Calculations on TaTi3N4(01-18) surface in R-3m with r2SCAN yield a WF of 2.88 eV.